DFT results

gaseous SnO2⁻, doublet, anion of: tin dioxide; ωB97X-D3(BJ); Sn Hirshfeld charge: 0.21 e; net charge on each O atom from Hirshfeld population analysis: -0.60 e; unpaired spin population on tin from Hirshfeld analysis: 0.37; Hirshfeld N$_{α}$ − N$_{β}$ for each O atom: 0.32
alpha-quartz O$_{2}$Si (P3$_{2}$21), C–Ge defect pair ($\mathrm{C_{O}}$–$\mathrm{Ge_{Si}}$), charge 0, spin 1, about C1 symmetry, nucleus: O with 1 Si at 1.61 Å and 1 Ge at 1.74 Å, 2.96 Å from the atom with the most spin; HSE06; isotropic ¹⁷O hyperfine constant A$_{iso}$: -8.07 MHz; electron–nuclear dipolar coupling constant T for ¹⁷O (A∥ = A$_{iso}$ + 2T): -2.63 MHz; ¹⁷O quadrupole coupling constant: -6.42 MHz; asymmetry of the EFG tensor: 0.37; spin density integrated over the atom's Voronoi cell: 0.032 electrons; N$_{s}$↑ − N$_{s}$↓ in the atom's PAW sphere: 0.002 electrons
amorphous InGaZnO4 (cooled at 3 K/ps), O atom (bonded to 2 In, 1 Ga and 1 Zn; 3.73 Å from the defect) at an O vacancy (charge 0; the missing O was bonded to 1 In, 1 Ga and 1 Zn; nearest metals In at 1.7 Å, Zn at 2.0 Å, Ga at 2.1 Å, Zn at 2.8 Å and Ga at 3.1 Å); r2SCAN (remark: not checked against measurements; a learned potential made the glass; it may ionize in a larger cell; with the core hole its sign may differ); initial-state O 1s core-level shift (CLS) from the mean O binding energy in the defect-free film: 0.35 eV; change in the atom's initial-state O 1s binding energy on introducing the defect: -0.03 eV
monoclinic ZrO2 (P21/c), F on O's site next to N on O's site, in its lowest form at each charge; DD-r2SCAN (remark: not checked against measurements); (0/1-) CTL above the VBM: 5.69 eV; pressure coefficient of the (0/-1) transition level relative to the valence band maximum: 22 meV/GPa; ∂(E$_{CBM}$ − ε(0/-1))/∂P: -20 meV/GPa
In$_{2}$O$_{3}$ with an amorphous structure, In atom (neighbours O at 2.05, 2.15, 2.15, 2.16 and 2.33 Å; nearest metal In at 3.16 Å; 2.83 Å from the defect) at an O vacancy (charge +2; the missing O was bonded to 3 In; nearest metals In at 2.5 Å, In at 2.7 Å, In at 2.8 Å, In at 2.9 Å and In at 3.6 Å); HSE06 ΔSCF on r2SCAN geometries (remark: not checked against measurements; a learned potential made the glass; without the cell's charged background, about 0.2 eV higher per unit of positive charge); In 3d core-level binding energy shift relative to the In average in the defect-free film: 0.45 eV
zinc-blende AsGa (F$\bar{4}$3m), S at the As position, defects of charge +1 at 1×10²⁰ cm⁻³, 300 K, single-mode relaxation time approximation, no scattering by free electrons or holes; PBEsol (partly with r2SCAN force constants) + T-matrix and Boltzmann transport (remark: the same calculation in r2SCAN missed its lab check on dopants that give free carriers; the defect's scattering is probably a little low); phonon frequency at 50% cumulative lattice thermal conductivity: 1.5 THz; mean free path below which phonons carry 50% of the heat: 230 nm
AlCl3 on a GaN(0001) slab with NH2 on three out of four top Ga atoms and NH3 on the others, adsorbed as the whole molecule, 0.95 per square nanometre; HSE06-D3//r2SCAN+rVV10 (remark: not checked against measurements; the slab has an unscreened polarization field); adsorption energy E$_{ads}$, with ½ E(Al$_{2}$Cl$_{6}$) as the adsorbate reference: -1.33 eV
an isolated pair of neutral Mn and Rb atoms, lowest electronic state found, spin-unrestricted; scalar-relativistic r2SCAN; spin-squared expectation value ⟨S²⟩ at 0.6 Å: 0.00; spin-squared expectation value ⟨S²⟩ at 0.7 Å: 0.00; spin-squared expectation value ⟨S²⟩ at 0.8 Å: 0.00; spin-squared expectation value ⟨S²⟩ at 0.9 Å: 0.00; spin-squared expectation value ⟨S²⟩ at 1 Å: 2.01; spin-squared expectation value ⟨S²⟩ at 1.1 Å: 2.00